[ωB97M-V//ωB97X-D3(BJ)] dissociative electron attachment to gas-phase WCl4Br yielding Br⁻ and WCl4 (remark: not checked against measurements): Eth (thermochemical, 0 K) = -1.30 eV
[B2GP-PLYP-D3(BJ)//ωB97X-D3(BJ)] the gas-phase dissociative electron attachment e⁻ + MgCl(NHtBu) → Mg(NHtBu) + Cl⁻ (remark: not checked against measurements): Eth (thermochemical, 0 K) = 1.30 eV
[ωB97M-V//ωB97X-D3(BJ)] Cl⁻ formation from gaseous IrCl3(OH) by electron-induced ion-pair dissociation, leaving IrCl2(OH)⁺ (remark: not checked against measurements): Eth (thermochemical, 0 K) = 7.90 eV
[PBE0-D3(BJ)//ωB97X-D3(BJ)] Cl⁻ formation from gaseous SnCl(OH)3 by electron-induced ion-pair dissociation, leaving Sn(OH)3⁺ (remark: not checked against measurements): Eth (thermochemical, 0 K) = 8.22 eV
[CCSD(T)//ωB97X-D3(BJ)] Br⁻ formation from gaseous VOBr3 by electron-induced ion-pair dissociation, leaving VOBr2⁺ (remark: not checked against measurements; some of this molecule's thresholds have a large triples correction): Eth (thermochemical, 0 K) = 8.96 eV
[B2GP-PLYP-D3(BJ)//ωB97X-D3(BJ)] ionizing collision of an electron with a free BBr2I molecule producing BBr2 + I⁺ + 2e (remark: not checked against measurements): Eth (thermochemical, 0 K) = 13.64 eV
[r2SCAN-D4//ωB97X-D3(BJ)] Rh(CO)⁻ formation through loss of neutral SiH3 in DEA to gaseous Rh(SiH3)(CO) (remark: not checked against measurements): Eth (thermochemical, 0 K) = 1.56 eV
[B2GP-PLYP-D3(BJ)//ωB97X-D3(BJ)] the gas-phase dissociative ionization e⁻ + Hdmae → (CH3)2NCHCH2OH⁺ + H + 2 e⁻, parent molecule: 2-dimethylaminoethanol (remark: this method's mean absolute error is over its lab check's limit): Eth (thermochemical, 0 K) = 9.09 eV
[CCSD(T)//ωB97X-D3(BJ)] gas-phase negative ion formation via e⁻ + CoCl2Br → CoCl2⁻ + Br (remark: not checked against measurements; some of this molecule's thresholds have a large triples correction): Eth (thermochemical, 0 K) = -1.21 eV
[ωB97M-V//ωB97X-D3(BJ)] reaction NiCl2(thf)(g) + e⁻ → NiCl2⁻(g) + THF(g), thf: tetrahydrofuran (remark: not checked against measurements): Eth (thermochemical, 0 K) = -1.90 eV
[CCSD(T)//ωB97X-D3(BJ)] the gas-phase dissociative electron attachment e⁻ + AlClBr2 → AlBr2 + Cl⁻ (remark: not checked against measurements): Eth (thermochemical, 0 K) = 1.38 eV
[PBE0-D3(BJ)//ωB97X-D3(BJ)] dissociative electron capture by Ca(OH)2 in the gas phase giving Ca(OH) + OH⁻ (remark: not checked against measurements): Eth (thermochemical, 0 K) = 2.85 eV
[PBE0-D3(BJ)//ωB97X-D3(BJ)] gas-phase dissociative ionization e⁻ + EtNH2 → C2H5⁺ + NH2 + 2 e⁻, parent molecule: ethylamine: Eth (thermochemical, 0 K) = 11.65 eV
[B2GP-PLYP-D3(BJ)//ωB97X-D3(BJ)] gas-phase dissociative ionization e⁻ + CF3CF=CH2 → CF3⁺ + CH2=CF + 2 e⁻, parent molecule: 2,3,3,3-tetrafluoropropene (remark: this method's mean absolute error is over its lab check's limit): Eth (thermochemical, 0 K) = 13.57 eV
[PBE0-D3(BJ)//ωB97X-D3(BJ)] the gas-phase ion-pair formation e⁻ + InF3(NHMe2) → InF2(NHMe2)⁺ + F⁻ + e⁻ (remark: not checked against measurements): Eth (thermochemical, 0 K) = 8.67 eV
[B2GP-PLYP-D3(BJ)//ωB97X-D3(BJ)] the gas-phase dissociative ionization e⁻ + HfCp2Br2 → HfCpBr2 + Cp⁺ + 2 e⁻ (remark: not checked against measurements): Eth (thermochemical, 0 K) = 12.40 eV